DFT results

CrMnAs2 (Pmc21)
functional: GGA-PBEsol
largest spin moment on one atom: 1.976 μB